Q: What does r2SCAN+rVV10 give for Pb2HgO2Cl2 in C2/m?
A: The u_rms(Pb) along a at 298 K is 0.139 Å, the u_rms(Pb) along b at 298 K is 0.118 Å, the rms thermal displacement of Pb atoms parallel to c at 298 K is 0.117 Å, the u_rms(Hg) along a at 298 K is 0.102 Å, the u_rms(Hg) along b at 298 K is 0.117 Å and the rms thermal displacement of Hg atoms parallel to c at 298 K is 0.127 Å.

Q: What does r2SCAN give for MgSiAsP in I2₁2₁2₁?
A: The hole-polaron mass m_pol is 0.46 mₑ.

Task: estimate the r2SCAN result for LaIr4Si2 in P42/mnm.
Answer: principal component of the electric field gradient at the iridium site -12.4 ×10²¹ V/m² and ηQ(Ir) 0.23

Task: estimate the r2SCAN with HSE06 band edges result for In on Hf's site in HfO2 in Pca21 (in the growth that favours it most) (remark: further charges may be stable).
Answer: formation energy E_f of the defect with charge +1 for a Fermi level at the top of the valence band 1.48 eV, formation energy E_f of the defect with charge 0 for a Fermi level at the top of the valence band 1.98 eV and formation energy E_f of the defect with charge -1 for a Fermi level at the top of the valence band 2.81 eV

Task: estimate the r2SCAN with HSE06 band edges result for substitutional Ni on the Nb site in Nb₂O₂(SO₄)₃ in Pna2₁ (Wyckoff 4a (0.12, 0.62, 0.05), at the chemical potential limit that most favors the defect).
Answer: formation energy E_f of the defect with charge +1 for a Fermi level at the top of the valence band 2.75 eV, formation energy E_f of the defect with charge 0 for a Fermi level at the top of the valence band 3.75 eV, formation energy E_f of the defect with charge -1 for a Fermi level at the top of the valence band 5.96 eV and formation energy E_f of the defect with charge -2 for a Fermi level at the top of the valence band 9.55 eV

Q: What does r2SCAN+SOC give for Na₃MnRh₃S₈ (sodium manganese rhodium sulfide) in R3̄m?
A: The MAE/V is 0.014 MJ/m³ and the E_MCA is 0.024 meV per magnetic atom.

Task: estimate the GW (G0W0@r2SCAN) result for Ag2MgO4 in I41/a.
Answer: calculated energy gap 2.1 eV

Task: estimate the r2SCAN with HSE06 band edges result for antisite Ga on the Nb sublattice in gallium niobate (GaNbO₄) in C2/m (defect formation energy minimized over growth conditions).
Answer: defect formation enthalpy with the Fermi energy at midgap 2.60 eV

Q: What does r2SCAN give for Cu₂Sc₂Ge₄O₁₃ in P2₁/m?
A: The rms atomic displacement of copper per Cartesian direction at 0 K is 0.044 Å, the rms atomic displacement of scandium per Cartesian direction at 0 K is 0.041 Å, the rms atomic displacement of germanium per Cartesian direction at 0 K is 0.036 Å and the rms atomic displacement of oxygen per Cartesian direction at 0 K is 0.059 Å.

Q: What does r2SCAN give for Cu₂MgSiSe₃S in Cm?
A: The rms atomic displacement of copper per Cartesian direction at 0 K is 0.054 Å, the rms atomic displacement of magnesium per Cartesian direction at 0 K is 0.062 Å, the rms atomic displacement of silicon per Cartesian direction at 0 K is 0.048 Å, the rms atomic displacement of selenium per Cartesian direction at 0 K is 0.043 Å and the rms atomic displacement of sulfur per Cartesian direction at 0 K is 0.051 Å.

Task: estimate the r2SCAN result for K₂OsCdH₆ (potassium osmium cadmium hydride) in P3̄m1.
Answer: principal component of the electric field gradient at the osmium site 18.5 ×10²¹ V/m² and ηQ(Os) 0.00

Q: What does r2SCAN+SOC give for ordered CrSn₀.₅Ge₀.₅O₄ in C2/m?
A: The MAE/V is 0.036 MJ/m³ and the E_MCA is 0.014 meV per magnetic atom.

Q: What does r2SCAN with HSE06 band edges give for substitutional W on the Nb site in Ba₆SnNb₄O₁₈ (barium tin niobium oxide) in R3̄m (6c site (0, 0, 0.45), most favorable growth conditions for this defect) (remark: further charges may be stable)?
A: The defect formation enthalpy with the Fermi energy at midgap is -0.89 eV.

Task: estimate the r2SCAN result for NiCr₅O₉ (nickel chromium oxide) in P3̄.
Answer: Weiss temperature -189 K

Task: estimate the r2SCAN+rVV10 result for Ba₂Ni₂Ge (barium nickel germanide) in R3̄m.
Answer: principal component of the electric field gradient at the germanium site 10.2 ×10²¹ V/m², Ge NQCC (absolute value) 48.4 MHz and highest nuclear quadrupole resonance frequency of germanium 8.07 MHz

Task: estimate the r2SCAN result for CeFe₂H₆ (cerium iron hydride) in P6/mmm.
Answer: product of resistivity and electron mean free path along the least favourable axis 480 ×10⁻¹⁶ Ω m²

Task: estimate the r2SCAN+SOC result for the Co-Ni-Ga compound Co₂NiGa in Cmcm.
Answer: MAE/V 0.55 MJ/m³ and E_MCA 0.078 meV per magnetic atom

Q: What does r2SCAN+rVV10 with HSE06 band edges give for monoclinic Nb₂Se₃(101̄) deposited on sillenite-type Bi₁₂SiO₂₀(100) (remark: this method failed a lab check: a barrier's change between two metals on one substrate)?
A: The Schottky barrier height for electrons is 0.59 eV.

Q: What does r2SCAN+SOC give for LiBaVCl₆ (lithium barium vanadium chloride) in P312?
A: The MAE/V is -0.11 MJ/m³ and the E_MCA is -0.16 meV per magnetic atom.

Task: estimate the r2SCAN+SOC result for TaV₂Se₄S₂ in P3m1.
Answer: MAE/V -3.00 MJ/m³ and E_MCA -1.8 meV per magnetic atom

Q: What does r2SCAN give for the 197Au Mössbauer parameters of Cu-Au-Al compound Cu₆Au₂Al in C2/m?
A: The nuclear quadrupole splitting of Au is 0.98 mm/s, the principal component of the electric field gradient at the gold site is 8.53 ×10²¹ V/m² and the ηQ(Au) is 0.72.

Q: What does r2SCAN shifted to the HSE06 gap give for BaRuV₂O₈ (barium ruthenium vanadium oxide) in C2/m?
A: The calculated blueshift of the absorption onset from the bandgap is 0.17 eV, the direct absorption onset at α = 10 μm⁻¹ is 1.70 eV, the absorption coefficient at 589 nm from direct transitions is 16 per μm and the ideal PCE at 0.5 μm absorber thickness (direct transitions only) is 20.7 %.

Task: estimate the r2SCAN+rVV10 result for tetragonal TaAs(001) on a tetragonal TeO₂(100) substrate.
Answer: interface dipole barrier 0.07 eV

Task: estimate the r2SCAN+U result for NbV2O6 in P1.
Answer: u_rms(O) along a at 298 K 0.081 Å, u_rms(O) along b at 298 K 0.078 Å and rms thermal displacement of O atoms parallel to c at 298 K 0.076 Å

Q: What does r2SCAN+SOC give for Fe₄AlGe (iron aluminum germanide) in Pmc2₁?
A: The MAE/V is 0.12 MJ/m³, the E_MCA is 0.014 meV per magnetic atom, the μ₀H_K is 0.19 T, the hardness parameter κ is 0.25 and the theoretical maximum energy product is 204 kJ/m³.

Task: estimate the r2SCAN result for the Nb-W-Ir compound Nb₆WIr in Amm2.
Answer: principal component of the electric field gradient at the iridium site 4.01 ×10²¹ V/m², ηQ(Ir) 0.68, Ir NQCC (absolute value) 79.1 MHz and highest nuclear quadrupole resonance frequency of iridium 42.4 MHz

Q: What does r2SCAN+SOC give for Li₂CrTiSe₄ (lithium chromium titanium selenide) in P2/m?
A: The MAE/V is 0.19 MJ/m³, the E_MCA is 0.089 meV per magnetic atom, the μ₀H_K is 1.5 T, the hardness parameter κ is 1.58 and the theoretical maximum energy product is 19 kJ/m³.

Task: estimate the r2SCAN+SOC result for CeFe₉Si₄ (cerium iron silicide) in I4/mcm.
Answer: orbital magnetic moment of silicon with spins along c -0.003 μB and μ_orb of Si (spins ∥ a) -0.003 μB

Task: estimate the r2SCAN+U result for chromium(III) sulfate (Cr₂(SO₄)₃) in R3̄ (T/K = 600).
Answer: frequency below which phonons contribute 50% of κL 63 cm^-1 and frequency below which phonons contribute 90% of κL 268 cm^-1

Q: What does r2SCAN+SOC give for BaMnO2Cl in Cmcm?
A: The μ_orb of Mn (spins ∥ a) is -0.001 μB.

Q: What does r2SCAN+SOC give for Co₄ZnGe₂ (cobalt zinc germanide) in R3̄m?
A: The MAE/V is 0.014 MJ/m³ and the E_MCA is 0.0019 meV per magnetic atom.

Task: estimate the r2SCAN result for the Ba-Rh-Ir-Zn compound Ba₂RhIrZn₆ in R3̄m.
Answer: principal component of the electric field gradient at the iridium site 9.99 ×10²¹ V/m², ηQ(Ir) 0.00, Ir NQCC (absolute value) 197 MHz and highest nuclear quadrupole resonance frequency of iridium 98.5 MHz